First-principles data

| formula | system | method | remark | result |
|---|---|---|---|---|
| gaseous PO(OH) | name: hydroxooxophosphorus | ωB97M-V without VV10//ωB97X-D3(BJ) | - | dipole moment 1.71 D |
| amorphous SiO₂ with 4.1 OH per 100 Å² of surface | AsH3 adsorbed, 1.45 nm² cell | r2SCAN+rVV10 | not checked against measurements; one patch of a glass that a learned potential made; the slab has a lower form | molecular adsorption energy (negative if bound) -0.42 eV |
| Hacac/Ir(111) adsorption system | Hacac: acetylacetone (enol) | rev-vdW-DF2 | - | d(O_ads–Ir_surf), shortest 2.12 Å; d(C_ads–Ir_surf), shortest 2.12 Å; r_max(C–C), adsorbate-internal bonds 1.53 Å; d_max(C-O) within the adsorbate 1.49 Å |
| initially clean Ru(0001) surface with Cl at a coverage of 5.3 × 10¹⁴ cm⁻² | recoil ejection of Cl from the surface, kick along the outward normal to the Cl atom, which has 3 Cl-Ru bonds to the surface and is outermost, 0.76 nm² cell at 0 K, one trajectory after a recoil of 4.096 eV | r2SCAN molecular dynamics | - | ΔPE at 12.92 fs 0.77 eV; ΔPE at 24.19 fs 1.63 eV; ΔPE at 40.5 fs 2.47 eV; ΔPE at 57.36 fs 2.97 eV; ΔPE at 82.33 fs 3.32 eV |